{"formula": "In4P6N12S", "sg": "Cm, monoclinic", "xc": "r²SCAN + SOC", "remark": "The undoped crystal's own electrons and holes change the coefficient by 10 μV/K or more up to 10¹⁹ per cm³ at 900 K, and the second set's often at heavier doping and lower temperature too. Those values hang on the gap, and on giving electrons and holes the same relaxation time. r2SCAN usually makes a gap too narrow. HSE06 gives these bands a gap of 1.52 eV", "intrinsic electrical conductivity in the most conductive direction divided by the relaxation time at 600 K [×10¹⁸ per Ω m s]": 0.00071, "intrinsic electrical conductivity in the most conductive direction divided by the relaxation time at 900 K [×10¹⁸ per Ω m s]": 0.028, "σ/τ (no doping, second principal direction, T = 600 K) [×10¹⁸ per Ω m s]": 0.00037, "σ/τ (no doping, second principal direction, T = 900 K) [×10¹⁸ per Ω m s]": 0.015, "undoped conductivity-to-relaxation-time ratio in the third most conductive principal direction at 600 K [×10¹⁸ per Ω m s]": 0.00031, "undoped conductivity-to-relaxation-time ratio in the third most conductive principal direction at 900 K [×10¹⁸ per Ω m s]": 0.012}
{"formula": "GaCuSeS", "sg": "I2_12_12_1, orthorhombic", "xc": "r²SCAN", "Se a-axis RMS displacement at 298 K [Å]": 0.089, "b-axis RMS displacement of Se at 298 K [Å]": 0.094, "Se c-axis RMS displacement at 298 K [Å]": 0.091, "S a-axis RMS displacement at 298 K [Å]": 0.091, "b-axis RMS displacement of S at 298 K [Å]": 0.091, "S c-axis RMS displacement at 298 K [Å]": 0.093}
{"formula": "HgAg2GeTe2Se2", "sg": "C2, monoclinic", "xc": "r²SCAN+rVV10", "remark": "without LO-TO splitting", "top zone-centre optical mode [cm^-1]": 266}
{"formula": "ZrIn3Sc3Se8", "sg": "R-3m, rhombohedral", "case": "T/K = 300", "xc": "r²SCAN+rVV10", "a-axis lattice thermal conductivity of a single 100 nm grain [W/(m·K)]": 1.1, "phonon thermal conductivity in the b direction inside one 100 nm grain [W/(m·K)]": 1.1, "single-grain lattice thermal conductivity κl (c axis, 100 nm grain) [W/(m·K)]": 0.34}
{"formula": "CuCaAs2O7", "sg": "P2_1/c, monoclinic", "xc": "r²SCAN and HSE06", "strongest infrared line wavenumber [cm^-1]": 825, "intensity of the strongest infrared line [km/mol]": 1320, "total infrared intensity [km/mol]": 6325, "maximum polar LO phonon wavenumber [cm^-1]": 942}
{"formula": "YbCsS2", "sg": "P6_3/mmc, hexagonal", "case": "T/K = 600", "xc": "r²SCAN+rVV10", "median mean free path of heat-carrying phonons [nm]": 13, "thermal-conductivity-weighted median phonon group velocity [km s⁻¹]": 1.7, "median phonon lifetime (heat-carrying modes) [ps]": 7.9}
{"formula": "KHC4O4Cl2", "sg": "P1, triclinic", "xc": "r²SCAN", "remark": "without LO-TO splitting", "top zone-centre optical mode [cm^-1]": 2087}
{"formula": "ScAgSrF6", "sg": "P-31c, trigonal", "xc": "r²SCAN", "remark": "has imaginary modes; without LO-TO splitting", "top zone-centre optical mode [cm^-1]": 530}